Calculated properties

Formula & Symmetry & Method & R at λ = 450 nm [%] & R at λ = 550 nm [%] & R at λ = 633 nm [%] & R at λ = 650 nm [%] \\
\hline
Ru2GeSb & Pmc21 & DFT (r2SCAN) & 46 & 49 & 47 & 47 \\